Computed values

Within r2SCAN+U shifted to the HSE06 gap, Rb2NaMn3F12 in P-1 is found to have a refractive index extrapolated to infinite wavelength of 1.52, an optical permittivity ε<sub>opt</sub> of 2.30, a refractive index at 589 nm of 1.54, a long-wavelength birefringence of 0.036, an optical anisotropy Δn (589 nm) of 0.028 and a V-number of 25. CeCl4I2K2 in C2/m was studied in r2SCAN+rVV10, where its ⟨V<sub>Bader</sub>⟩(K) equals 22.8 Å^3, its ⟨V<sub>Bader</sub>⟩(Ce) equals 18.3 Å^3, its ⟨V<sub>Bader</sub>⟩(I) equals 51.6 Å^3 and its ⟨V<sub>Bader</sub>⟩(Cl) equals 34.9 Å^3.